DFT results

Formula & Space group & Functional & Formation energy referenced to the P1 phases of MgGaAlSe$_{3}$Te and MgGaAlS$_{3}$Te [meV atom⁻¹] \\
\hline
AlGaMgSe$_{2}$STe & No. 1 & PBEsol+D3(BJ) & 1.002 \\